Calculated properties

* oxygen vacancy close to the interface between SiO₂ and the polar faces of 4H-SiC (model 3), 0.6 Å into the amorphous SiO2 from interface 2, the C face, (000-1), of 4H-SiC against SiO2, at a site bonded to 1 C + 1 Si, Fermi level at the VBM of 4H-SiC, against O2 molecules: DFT-r2SCAN (remark: one site in one model; not converged with the cell's size; not checked against measurements) formation energy (charge 0) 2.11 eV
* wurtzite-type ZnO containing Sc at 12.5% of cation sites and charge-balancing cation vacancies at 6.25% of cation sites, relaxed lattice parameters and positions (zero stress), one Zn₃₉Sc₆O₄₈ SQS, no configurational averaging: DFT (LDA) (remark: not checked against measurements) electromechanical coupling kt² 13.8 %
* gas-phase dissociative ionization e⁻ + PMe2(OiPr) → PMe2⁺ + OiPr + 2 e⁻: PBE0-D3(BJ)//ωB97X-D3(BJ) (remark: not checked against measurements) thermochemical threshold energy at 0 K 11.44 eV
* gaseous In(tBu)3, name: tris(tert-butyl)indium: binary-encounter-Bethe (BEB) theory on G0W0 levels//ωB97X-D3(BJ) (remark: this method missed its lab check) peak total electron-impact ionization cross section 41.4 Å²
* Ti–N bond cleavage in Ti(OH)₃-NHTi(OH)₃ (a cluster model of an oxidized titanium nitride surface) by HCl in aqueous solution, 3 extra explicit H2O, [preassociated etchant] = 1 M, via initial coordination of the entering group to the metal: ωB97M-V/SMD//B3LYP-D4 (remark: this method missed its lab check; the change with temperature is unreliable; rough, as its top isn't a saddle; the metal has fewer neighbors than in many solids, so may react far more easily than its film; the metal may hold too few waters; ωB97M-V's barriers on metals are below measured ones; forms with a further bridge, which can be much lower, were left out) Gibbs energy barrier at 80 °C (largest rise from the reactants or any minimum reached first) 24.8 kJ/mol, log10 of the Eyring rate per bond in s⁻¹ (80 °C, 1 mol/L of preassociated etchant) 9.2
* amorphous In-Ga-Zn oxide (In:Ga:Zn = 1:4:1), O atom (bonded to 2 Ga and 2 Zn; 3.41 Å from the defect) at interstitial H (charge +1; as a hydroxyl; nearest metals Ga at 2.4 Å, Ga at 2.4 Å, Zn at 2.4 Å, Ga at 2.8 Å and Zn at 3.1 Å): LAK on r²SCAN geometries (remark: such values missed their lab check; a learned potential made the glass) quadrupole coupling C_Q of ¹⁷O 3.98 MHz
* amorphous 2:1:3 indium-gallium-zinc oxide, In atom (bonded to 5 O at 2.06 to 2.37 Å), defect-free, melt-quenched sample 3: HSE06 on r²SCAN geometries (remark: such values missed their lab check, which had only other elements; a learned potential made the glass) quadrupole coupling C_Q of ¹¹⁵In 211 MHz
* bare monoclinic ZrO2(001), ordered monolayer of the amine C8H19N (R-NH2 → RNH2*, R = octyl), 3.73 molecules per nm², 1 per cell: r²SCAN+rVV10 on rev-vdW-DF2 geometries (remark: not checked against measurements; the surface may rebuild to a lower form) reaction energy per molecule (from the uncoated surface and the gas, negative if favourable) -2.15 eV